DFT results

crystal & case & functional & calculated electronic band gap [eV] \\
\hline
monoclinic Cr$_{3}$Se$_{4}$ & -1% [010] uniaxial strain & MS2 & 0.00 \\